Computed values

At the HSE06 at r2SCAN's lattice level, a defect pair of F at an interstitial site and substitutional As (F$_{\mathrm{i}}$–As$_{\mathrm{Si}}$) in elemental silicon-I (charge 0, C3v symmetry, atom: the defect's F, with 1 Si as neighbours) shows a single-atom (Einstein) wavenumber (stiffest axis, with all other atoms held, 64-site cell) of 416 cm-1.
At the LC-ωPBE-D3(BJ)/SMD//B3LYP-D4 with no outer waters level, the aqueous conversion of [Ru(C6H6NO6)(H2O)2] (octahedral, doublet, ligand bound by 1 amine N and 3 carboxyl O) to [Ru(C6H7NO6)(OH)(H2O)2] (octahedral, doublet, ligand bound by 1 amine N and 2 carboxyl O, protonated at carboxyl O) (balanced by liquid water; ligand, in any protonation state: nitrilotriacetate) (remark: not checked against measurements) shows a standard Gibbs energy change at 25 °C of 27.6 kJ/mol.